Computed values

r2SCAN+rVV10 predicts that AgAl5O8 [F-43m] has an E_f of -2.82 eV atom⁻¹. DFT-r2SCAN gives the (001) surface of Mn2Co3Si [Cmmm] a specific surface energy of 2.41 J/m². DFT-r2SCAN predicts that Zr6Rh7Al16 (210) [Fm-3m, #225] has a specific surface energy of 2.03 J/m². DFT-r2SCAN predicts that kappa-Hf9W4Co has a total magnetic moment per atom of 0.00 μ_B/atom. DFT-r2SCAN predicts that OsAl [Pm-3m, #221] has a D_calc of 13.42 g/cm³, an E_hull (compound itself excluded from the hull) of 28 meV/atom, an atomization energy per atom of 6.27 eV atom⁻¹ and a total density of states (TDOS) at EF of 0.62 per eV per atom. Experiment gives OsAl (Pm-3m) a density of 13.288 g/cm³ (X-ray). the study of doping limits (r2SCAN, against HSE06's band edges) predicts that rutile (titanium(IV) oxide) has an n-type Fermi-level pinning position below the conduction band edge of -0.35 eV and a p-type doping limit relative to the valence band maximum of 1.24 eV. DFT-r2SCAN gives monoclinic yttrium(III) oxide [C2/m, #12] a D_calc of 5.45 g/cm³, an E_hull (compound itself excluded from the hull) of 34 meV/atom and an atomization energy per atom of 7.19 eV atom⁻¹. Measurements on it find a density of 5.41 g/cm³ (monoclinic, theoretical (X-ray) density). Measurements on Y2O3 (cubic, Ia-3) find a cohesive energy of 7.27 eV per atom (atomization enthalpy at 298 K, thermochemical cycle). r2SCAN+rVV10 predicts that Ba3ZnGe2 [P21/c, #14] has a total magnetic moment per atom of 0.00 μ_B/atom. r2SCAN+rVV10 predicts that WC-type molybdenum monophosphide has a D_calc of 7.35 g/cm³, an atomization energy per atom of 5.50 eV atom⁻¹ and a total density of states (TDOS) at EF of 0.364 per eV per atom. In the lab, it shows a density of 7.34 g/cm³ (hexagonal, 298 K). RPBE predicts that Cs2Au3Sn2 [P21/c] (remark: relaxed again to a volume 11% larger than its try's) has a RPBE adsorption energy of O of 0.65 eV, an E_ads of OH (RPBE) of -0.48 eV and a ΔE_O* − ΔE_OH* from RPBE of 1.13 eV. DFT-r2SCAN gives the (130) surface of Sr5LaO6 [C2/m] a work function φ of 2.77 eV. r2SCAN+rVV10 gives CuAu6Al2 [Fmmm, #69] a cell volume per atom of 15.9 A^3/atom. DFT-r2SCAN predicts that Cd2Zn2Te3Se [C2] has a compression modulus of 48 GPa. r2SCAN+rVV10 gives Nd6Ge3S14 [P3] a D_calc of 4.88 g/cm³ and an E_hull (compound itself excluded from the hull) of -2 meV/atom. Experimentally, Nd6Ge3S14 (hexagonal, Dy6Ge2.5S14 type, P63) has a density of 4.91 g/cm³ (X-ray density). DFT-r2SCAN predicts that KMoN2 [I-42d] has a D_calc of 3.78 g/cm³, an E_hull (compound itself excluded from the hull) of 45 meV/atom, an atomization energy per atom of 4.55 eV atom⁻¹ and a total density of states (TDOS) at EF of 0.42 per eV per atom. DFT-r2SCAN predicts that Sr3Ag2Ga9 (012) [Immm, #71] has a work function φ of 3.55 eV.